With rev-vdW-DF2, we obtain for CHC(O)CHCC* on Rh(100) a d(C_ads–Rh_surf), shortest of 1.93 Å, a d(O_ads–Rh_surf), shortest of 2.13 Å, a maximum C–C bond distance in the adsorbate of 1.50 Å, a d_max(C-H) within the adsorbate of 1.10 Å and an intramolecular C–O bond length of the adsorbed species of 1.29 Å.